Computed values

We ran DFT (r2SCAN) on P at the (10-13)[1-210] symmetric tilt grain boundary in hcp Ru (substituting for Ru, 4.5 solute atoms per nm²) and found that its shortest P-Ru contact is 2.38 Å, its smallest distance between two P atoms is 2.70 Å, its net Bader charge of the P solute atom is -0.20 e and its increase in normal expansion over the pure, solute-free grain boundary is -0.12 Å.